Compound; Symmetry; Theory; Remark; Result
RbClF2; No. 166; r2SCAN meta-GGA; doubtful: two programs disagree under PBEsol; lattice constant c 16.58 Å
Zr2SnSSe5; P3m1; rVV10; -; lowest optical phonon at the zone centre (negative if imaginary) 18.52 cm⁻¹